Computed values

DFT (r2SCAN) run on Pd6MgP (R-3) finished: mean imaginary part of the interband dielectric function from 800 to 2500 nm = 23
DFT (r2SCAN) run on AlCuCoZr (F-43m) finished: bulk elastic modulus = 140 GPa
DFT (r2SCAN) run on ZnCo4Hf5 (P4/mmm) finished: modulus of rigidity = 77.7 GPa, elastic modulus (E) = 198 GPa, Poisson ratio = 0.27, theoretical density = 12.2 g/cm3, inverse volume compressibility = 144 GPa, A^U = 0.07
r2SCAN+rVV10 shifted to the HSE06 gap run on ZrF4·3H2O (P21/c) finished: principal refractive index at 589 nm (axis close to the bc-plane normal) = 1.49, RI at 589 nm (along b) = 1.52, 589 nm refractive index for polarization 9° off the c-axis = 1.55
DFT (r2SCAN) run on SnInZnS4 (Imma) finished: normalized first moment of the occupied Sn 5s projected density of states about EF = -6.82 eV, Sn 5p electron count per atom (filled states) = 1.8, S 3p electron count per atom (filled states) = 4.8, normalized first moment of the occupied S 3p projected density of states about EF = -3.99 eV
hybrid DFT (HSE06) run on calcium hexafluoroarsenate (P-4m2) finished: calculated smallest valence-to-conduction band separation at the same k-point = 8.04 eV, calculated Eg^SOC = 8.00 eV
r2SCAN+rVV10 run on GaCu2Ba2 (R-3m) finished: imaginary part of the interband dielectric function at 0.5 eV = 43, imaginary part of the interband dielectric function at 0.75 eV = 28, imaginary part of the interband dielectric function at 1 eV = 23, imaginary part of the interband dielectric function at 1.25 eV = 16, imaginary part of the interband dielectric function at 1.5 eV = 12, imaginary part of the interband dielectric function at 2 eV = 8.7
DFT (r2SCAN) run on Co2ZrIn (Fm-3m) finished: imaginary part of the interband dielectric function at 0.5 eV = 19, imaginary part of the interband dielectric function at 0.75 eV = 18, imaginary part of the interband dielectric function at 1 eV = 18, imaginary part of the interband dielectric function at 1.25 eV = 15, imaginary part of the interband dielectric function at 1.5 eV = 15, imaginary part of the interband dielectric function at 2 eV = 18